First-principles data

ZnV₂O₆ (zinc metavanadate) in No. 5
functional: PBE
remark: doubtful
orientationally averaged effective hole mass (harmonic average): 2.894 mₑ

AlYLa₂O₆ in No. 123
functional: HSE06
calculated band-gap energy: 3.30 eV

In₂GaB₃Sb₆ in No. 156
functional: PET-MAD-S 1.6 (machine-learned potential)
Voigt–Reuss–Hill shear modulus: 30.63 GPa
polycrystalline Young's modulus (Hill): 78.36 GPa
second-order elastic constant C11: 90.17 GPa
second-order elastic constant C12: 29.62 GPa
second-order elastic constant C13: 41.69 GPa
second-order elastic constant C33: 144.7 GPa

Cd₂PbTe₃ in No. 156
functional: PBE+D3
V/N: 38.3 A^3/atom

Al₅GaP₆ in No. 8, uniaxial [010] strain of -2.4%, laterally clamped
functional: SevenNet-0 (machine-learned potential)
strain energy: 4.901 meV per atom
uniaxial stress (tension positive): -3.217 GPa

AlGa2N3 in Cmc21, +3.6% uniaxial strain along [010]
functional: PET-OMat-S+D3(BJ) (machine-learned potential)
V/N: 11.3 A^3/atom

Si₂HfMo₂N₅ in No. 160
functional: PET-OMat-S (machine-learned potential)
lowest optical phonon frequency at Γ (imaginary shown as negative): -34.40 cm⁻¹

SnGe₂Si₇ in No. 160, ε_biax = +2.25% in the (0001) plane
functional: PBE
remark: doubtful: the gap is so narrow that the bands may be crossed or inverted
calculated band-gap energy: 0.10 eV

GeSiO₄ in No. 65
functional: GLLB-SC
CBM effective mass: 0.38 mₑ

CrTi₂Si₆ in No. 21
functional: PBE
heat of formation: -0.46 eV/atom

MgTiO₃ (magnesium titanate) in No. 160
functional: PBEsol+U
lowest optical phonon frequency at Γ (imaginary shown as negative): -111.6 cm⁻¹

Al₂InP₃ in No. 156, ε_biax = -3.6% in the (0001) plane
functional: PBEsol
lowest optical phonon frequency at Γ (imaginary shown as negative): 58.82 cm⁻¹
direction-averaged optical dielectric constant: 9.029

NiPtCoFe in No. 47, -1% [010] uniaxial strain
functional: PBEsol
remark: doubtful: the k-mesh, or the interpolation on it, may be too coarse
D(E) averaged from about 0.2 eV below to about 0.2 eV above EF: 0.732 states/eV per atom
mean Fermi velocity ⟨vF⟩: 3.646 10⁵ m/s
spin polarisation of the electronic states near the Fermi level: -38.94 %

Al₂PSb in No. 160, at 2 GPa
functional: SevenNet-l3i5+D3(BJ) (machine-learned potential)
lowest optical phonon frequency at Γ (imaginary shown as negative): 72.15 cm⁻¹

Zr₃HfO₈ in No. 25, ε_biax = +3% in the (001) plane
functional: PBE
lattice parameter along the a axis: 3.725 Å
length of lattice vector b: 7.448 Å
unit cell dimension c: 5.213 Å
density ρ: 6.662 g cm⁻³
average distance from each atom to its closest neighbor: 2.103 Å
minimum first-shell coordination distance d_min of Zr: 2.101 Å

Mo2S3Te in P3m1, -0.75% uniaxial strain along [0001]
functional: LDA
calculated direct band gap: 1.029 eV

Ni₃ZnO₄ in No. 166, ε_biax = -1% in the (0001) plane
functional: PBEsol
highest spin magnetic moment among all atomic sites: 1.270 μ_B
strain energy: 1.570 meV per atom
avg. in-plane stress (+ = tension): -2.629 GPa

BaTiO₃ (barium titanate) in No. 38, ε_biax = -4.5% in the (010) plane
functional: PBE
calculated direct band gap: 2.644 eV
experiment: unstrained BaTiO3 (tetragonal, P4mm): smallest direct gap 3.05 eV (single crystal, 298 K, from k^2 extrapolation, optical absorption edge)

BiAl3O6 in Cm
functional: PBE
heat of formation: -2.37 eV/atom

Mg₂Gd in No. 227
functional: PBEsol
density ρ: 4.451 g cm⁻³
average distance from each atom to its closest neighbor: 3.179 Å
lattice parameter along the a axis: 8.501 Å
average of the 6 shortest interatomic distances from the Mg site: 3.006 Å
experiment: a = 8.575 Å (Cu2Mg type)

NaLaTi₂O₆ (sodium lanthanum titanate) in No. 38
functional: PBE
longest Ti–neighbour distance in the first coordination sphere: 2.042 Å

elpasolite Cs2KInF6 in Fm-3m, +3% shear strain between [110] and [001]
functional: PBE
calculated band-gap energy: 5.46 eV

LiSb₂ in No. 205
functional: PET-OMAD-S (machine-learned potential)
lowest optical phonon frequency at Γ (imaginary shown as negative): -61.40 cm⁻¹

Al₂BiScO₆ in No. 121, at 10 GPa
functional: LDA
calculated direct band gap: 2.789 eV

ScAlO₃ (scandium aluminate) in No. 8, uniaxial [001] strain of -3.6%, laterally clamped
functional: SevenNet-l3i5 (machine-learned potential)
strain energy: 9.232 meV per atom
uniaxial stress (tension positive): -6.580 GPa

SnZnO₂ in No. 99
functional: LDA
remark: doubtful
CBM effective mass: 0.33 mₑ

SrSbFeMnO₆ in No. 146
functional: PBE
remark: doubtful: the gap is so narrow that the bands may be inverted
orientationally averaged effective hole mass (harmonic average): 0.876 mₑ

In₈Te₂Se₃S₃ in No. 156
functional: HSE06@PBE
calculated band-gap energy: 0.67 eV

antifluorite sodium selenide, (110) biaxial strain, ε∥ = +2%, ε⊥ = 0
functional: HSE06@PBE
calculated direct band gap: 2.801 eV

B₃AsSb₂ in No. 156
functional: PBEsol
V/N: 16.4 A^3/atom

TlAlF₄ (thallium tetrafluoroaluminate) in No. 140, (110) biaxial strain, ε∥ = +1.5%, ε⊥ = 0
functional: PBEsol
CBM effective mass: 0.54 mₑ

Ni₂MgP in No. 62, -0.5% [001] uniaxial strain
functional: PBEsol
longest Ni–neighbour distance in the first coordination sphere: 2.820 Å
mean ε_trans: 0.150 %